First-principles data

At the LAK on r2SCAN geometries level, an O atom (bonded to 1 Ga and 2 Zn at 1.86 to 2.00 Å) in a-InGaZnO4 (defect-free, melt-quenched sample 1) (remark: such values missed their lab check; a learned potential made the glass) shows a C_Q (e²qQ/h) of ¹⁷O of 4.00 MHz.